formula & symmetry & functional & remark & density of states within about 0.2 eV of the Fermi level [states/eV per atom] \\
\hline
SnCu$_3$ & P6$_3$/mmc, #194 & LDA (VWN) & doubtful & 0.287 \\